First-principles data

orthorhombic La3Ni2O7 (space group Cmcm) by r2SCAN+U => small-sphere absorption in water over the 400–700 nm range 4.4 μm²/μm³, small-sphere absorption in water over the 700–1350 nm range 12 μm²/μm³
C15H14N2O (space group P-1) by r²SCAN => electronic band gap at the r2SCAN level without SOC 4.10 eV